We ran LDA on LaVO3 (Pm-3m) (remark: not the ground state) and found that its DOS within ~0.2 eV of E_F is 0.531 states/eV per atom.

When CoNi (P4/mmm) (+1.5% biaxial strain in the (001) plane) is calculated with r²SCAN, the DOS within ~0.2 eV of E_F is 0.947 states/eV per atom, the spin polarization near the Fermi level is -73.02 % and the largest single-site spin moment (m_max) is 1.909 Bohr magnetons. In experiments on unstrained CoNi (Fm-3m), the ordered moment is 1.8 μB (for Co, neutron diffraction).

When Co2NiPt (I4/mmm) (on the lattice of Co2NiCu) is calculated with GGA-PBEsol, the DOS within ~0.2 eV of E_F is 1.008 states/eV per atom, the average Fermi velocity is 3.312 10⁵ m/s, the spin polarization near the Fermi level is -56.31 % and the largest single-site spin moment (m_max) is 1.617 Bohr magnetons.

When RuB4 (Pnnm) (at 8 GPa) is calculated with GGA-PBEsol, the DOS within ~0.2 eV of E_F is 0.249 states/eV per atom.

When rock-salt SnSb (Fm-3m) (+1.6% biaxial strain in the (001) plane) is calculated with PBE+D3(BJ), the DOS within ~0.2 eV of E_F is 0.469 states/eV per atom, the average Fermi velocity is 13.07 10⁵ m/s, the total energy per atom referenced to zero strain is 6.813 meV per atom and the average in-plane stress (tensile positive) is 2.214 GPa.

When WSiC2 (P63mc) (-1.5% uniaxial strain along [11-20]) is calculated with r²SCAN, the DOS within ~0.2 eV of E_F is 0.337 states/eV per atom.

We ran GGA-PBEsol on Ag2In2Si (Cm) (at 16 GPa) and found that its DOS within ~0.2 eV of E_F is 0.326 states/eV per atom.

When rock-salt GeC (Fm-3m) (+1.5% biaxial strain in the (001) plane) is calculated with GGA-PBEsol, the DOS within ~0.2 eV of E_F is 0.433 states/eV per atom, the average Fermi velocity is 6.927 10⁵ m/s, the total energy per atom referenced to zero strain is 4.031 meV per atom and the average in-plane stress (tensile positive) is 4.744 GPa.

We ran GGA-PBEsol on PtNiCo3 (P3m1) and found that its DOS within ~0.2 eV of E_F is 0.928 states/eV per atom, its spin polarization near the Fermi level is -66.75 % and its largest single-site spin moment (m_max) is 1.811 Bohr magnetons.

When AgGaSn (I4mm) (+1% biaxial strain in the (001) plane) is calculated with LDA, the DOS within ~0.2 eV of E_F is 0.421 states/eV per atom.

When Pt3S2Se4 (Cm) (+1% uniaxial strain along [001]) is calculated with GFN1-xTB (tight binding) (remark: doubtful: it relaxed to a cell whose proportions differ from the given one's by over 8%), the DOS within ~0.2 eV of E_F is 0.074 states/eV per atom, the total energy per atom referenced to zero strain is 0.019 meV per atom and the uniaxial stress (tension positive) is 0.038 GPa.

We ran vdW-DF-cx on W4Mo3 (Fmmm) (+0.5% biaxial strain in the (001) plane) and found that its DOS within ~0.2 eV of E_F is 0.536 states/eV per atom.

When ScBN2 (P-6m2) (on the lattice of AlBN2) is calculated with rev-vdW-DF2, the DOS within ~0.2 eV of E_F is 0.433 states/eV per atom.

We ran SCAN on CdGeN2 (P3m1) and found that its DOS within ~0.2 eV of E_F is 0.117 states/eV per atom.

When ordered PtGe0.5Si0.5 (Pmc21) (-2% biaxial strain in the (001) plane) is calculated with PW91, the DOS within ~0.2 eV of E_F is 0.241 states/eV per atom.

When TiSnSe4 (Cmmm) is calculated with r²SCAN, the DOS within ~0.2 eV of E_F is 0.199 states/eV per atom.

We ran SCAN on Ta3W3N4 (P4mm) (+1% uniaxial strain along [110]) and found that its DOS within ~0.2 eV of E_F is 0.283 states/eV per atom.

We ran GGA-PBE on ordered Ba0.5Ca0.5VO3 (P4/mmm) (spins ferromagnetic) and found that its DOS within ~0.2 eV of E_F is 0.343 states/eV per atom and its spin polarization near the Fermi level is 10.65 %.

When LaPd (Cmcm) (on the lattice of LaAu) is calculated with GGA-PBEsol, the DOS within ~0.2 eV of E_F is 0.810 states/eV per atom and the average Fermi velocity is 4.660 10⁵ m/s.

When ZnGeN2 (P-6m2) (at 8 GPa) is calculated with PBE+D3(BJ), the DOS within ~0.2 eV of E_F is 0.302 states/eV per atom.

When a 2D sheet of TiTe2 is calculated with r²SCAN+D3(BJ), the DOS within ~0.2 eV of E_F is 0.387 states/eV per atom.

We ran GGA-PBE on ordered Hf0.6Zr0.2Ti0.2N (Imm2) (+1.5% biaxial strain in the (001) plane) and found that its DOS within ~0.2 eV of E_F is 0.356 states/eV per atom, its total energy per atom referenced to zero strain is 7.905 meV per atom and its average in-plane stress (tensile positive) is 7.227 GPa.

When PtNi3Al4 (R3) (-1% uniaxial strain along [0001]) is calculated with AM05 (remark: doubtful), the DOS within ~0.2 eV of E_F is 0.254 states/eV per atom.

When GeScSbTe4 (R3m) (-1.6% biaxial strain in the (0001) plane) is calculated with rev-vdW-DF2 (remark: doubtful), the DOS within ~0.2 eV of E_F is 0.095 states/eV per atom.